Computed values

1. Co5CuAl6 [Cmmm]: BLYP magnetic moment per atom 0.06 Bohr magnetons per atom
2. Ni2CoSn [F-43m, no. 216]: PBEsol (remark: doubtful) magnetic moment per atom 0.18 Bohr magnetons per atom